as-grown diamond (C) with 10^20.05 cm⁻³ B doping (growth temperature 1700 °C) by VASP (PBEsol with hybrid band edges) → log₁₀ of the hole density in cm⁻³ 18.32, solid solubility as log10(atoms/cm³) 19.76, solute supersaturation Δμ 0.202 eV